Calculations on LiAsF6 [Fm-3m] with r2SCAN+rVV10 yield a density of 3.15 g/cm³, an energy above competing phases of 27 meV/atom and a cohesive energy of 3.85 eV/atom.